Compound, Space group, System, Method, Remark, Result
luzonite Ga₀.₇₅Al₀.₂₅As, -, -, HSE06, -, cell volume per atom 23 A^3/atom
monoclinic Ta₄CN, C2/m, dilute Hf dopant, r2SCAN, -, E_sol(Hf) -1.06 eV; heat of solution of hafnium at its solubility limit 0.06 eV; Hf impurity relaxation volume Ω_rel 2.3 Å3
Ti8C5, R-3m, -, r2SCAN, -, enthalpy of formation -0.8 eV/atom
monoclinic Ba₂BiTaO₆, -, -, r2SCAN, -, crystal density 8.01 g cm⁻³; energy relative to the most stable decomposition products 10 meV/atom; cohesive energy 5.91 eV/atom
Pr2Mn3Cu9As7, P-6, -, r2SCAN, -, crystal density 7.57 g cm⁻³; energy relative to the most stable decomposition products 31 meV/atom; D(E_F) 0.08 per eV per atom
CuCd2InS4, I-4, -, "the study of doping limits (r²SCAN, against HSE06's band edges)", -, n-type Fermi-level limit below E_C -0.10 eV; p-type Fermi level limit above E_v 0.51 eV
rhombohedral CuGeSbTe, R3m, (0001) surface plane, r2SCAN, -, r²SCAN ΔE_ads(H) 0.45 eV
tetragonal FeAl₃ (iron trialuminide), P4₂/mnm, "(221) surface plane, spin-unpolarized", r2SCAN, may be polar, surface energy 2.0 J m⁻²
tetragonal HfRh₄In₃, P4/mmm, -, r²SCAN+rVV10, -, B_0 185 GPa
monoclinic BiCdO₂Cl, P2₁/m, -, HSE06, -, calculated minimum vertical gap between the valence and conduction bands 4.29 eV
tetragonal CuAg₉, P4/mmm, -, r2SCAN, -, enthalpy of formation 0.0 eV/atom
BiInO3, Pna21, (310) surface, r²SCAN+rVV10, -, surface energy 1.1 J m⁻²
monoclinic Zr₈N₇, C2/m, -, r²SCAN+rVV10, -, modulus of rigidity (G) 137 GPa; modulus of elasticity in tension 345 GPa
monoclinic In₂SnBr₆, P2₁/c, -, r²SCAN+rVV10, -, crystal density 4.28 g cm⁻³; energy relative to the most stable decomposition products 75 meV/atom; cohesive energy 2.78 eV/atom
orthorhombic ZnMnGeO₄, Pnma, -, r²SCANh, -, cell volume per atom 12 A^3/atom
orthorhombic BiSbS₃, Pnma, (100) surface plane, r²SCAN+rVV10, -, surface energy 0.3 J m⁻²
Ca5Ru19P12, P-62m, -, r2SCAN, -, B_0 201 GPa
orthorhombic LaPd₂Te₂, Pnma, -, r²SCAN+rVV10, -, B_0 85 GPa
Mg2ZrSn, P4/nmm, (001) surface, r2SCAN, -, vacuum work function 3.8 eV
thortveitite-type dicalcium diarsenate, C2/m, -, r2SCAN, -, net magnetization 0.0 Bohr magnetons per atom
YScAl, Cmcm, -, r²SCAN+rVV10, -, B_0 64 GPa
hexagonal YNbN₂, P6₃/mmc, (0001) surface plane, r2SCAN, -, surface energy 2.7 J m⁻²
hexagonal Nb₂Co₄P₃, P6̄2m, -, r2SCAN, -, B_0 245 GPa
tetragonal CaCdO₂, P4/mmm, -, r²SCAN+rVV10, -, crystal density 5.80 g cm⁻³; energy relative to the most stable decomposition products 2 meV/atom; cohesive energy 4.62 eV/atom